{"compound": "BiSr3As", "space_group": "Pmmn", "system": "hole carriers", "method": "HSE06 with spin–orbit coupling", "Seebeck coefficient at 300 K (doping 1e+18 per cm³) [μV/K]": 469, "Seebeck coefficient at 300 K (doping 1e+19 per cm³) [μV/K]": 274, "Seebeck coefficient at 300 K (doping 1e+20 per cm³) [μV/K]": 99, "Seebeck coefficient at 300 K (doping 1e+21 per cm³) [μV/K]": 48}
{"compound": "Mn5SnO12", "space_group": "C2/m", "system": "at 600 K", "method": "r²SCAN+U+rVV10", "cubic forces at classical thermal displacements percent of harmonic": 19, "four phonon percent of heat carrying phonons scattering": 9}
{"compound": "CrIn2TeO8", "space_group": "Cmmm", "method": "r²SCAN", "mean phonon frequency (In) [cm-1]": 178, "mean phonon frequency (Cr) [cm-1]": 311, "mean phonon frequency (Te) [cm-1]": 252, "mean phonon frequency (O) [cm-1]": 456}
{"compound": "CuCo2F6", "space_group": "P42/mnm", "method": "r²SCAN+U", "highest mode slope [cm-1/GPa]": 7.0, "highest mode Gruneisen parameter": 1.59, "least Gruneisen parameter of modes from 50 cm-1": -13.4, "bulk modulus [GPa]": 120}